With r2SCAN, we obtain for Ba3SrTi6HO13 (#65) a rigidity modulus of 79 GPa and an E-modulus of 200 GPa.
Calculations on Hf3Al (Pm-3m) with r2SCAN yield a rigidity modulus of 71 GPa and an E-modulus of 176 GPa.
With r2SCAN+rVV10, we obtain for RbSeS (C2/c) a rigidity modulus of 4 GPa and an E-modulus of 12 GPa.
Calculations on Pb2(BF4)F3 (#2) with r2SCAN+rVV10 yield a rigidity modulus of 11 GPa and an E-modulus of 31 GPa.